HfSiC$_2$ (space group No. 156) was studied in PBEsol (remark: doubtful), where its orientationally averaged electronic relative permittivity ε$_r$,∞ equals 11.70 and its polarization-averaged long-wavelength refractive index equals 3.421.
Within Stillinger-Weber (force field), CdHgZnS$_3$ (space group No. 156) (ε$_{biax}$ = -2.4% in the (0001) plane) is found to have a mean atomic volume of 22 Å3/atom.